First-principles data

* Si-N bond breaking by H₃PO₄(aq) in SiBN modeled as a Si(OH)₃-NHBH₂ cluster, 3 further explicit waters, etchant at 1 mol/L, direct path with no adduct: ωB97M-V/SMD//B3LYP-D4 (remark: this method missed its lab check; ωB97M-V's Si-N barriers are far below those from measured etch rates) gas-phase electronic contribution to the activation free energy at 25 °C -46.2 kJ mol⁻¹, implicit solvation contribution to the free energy barrier at 25 °C 74.3 kJ mol⁻¹, ZPE contribution to ΔG‡ at 25 °C 13.7 kJ mol⁻¹, thermal enthalpy component of the free energy barrier at 25 °C -2.8 kJ mol⁻¹, contribution of the entropy of activation to ΔG‡ at 25 °C (−TΔS‡) 60.4 kJ mol⁻¹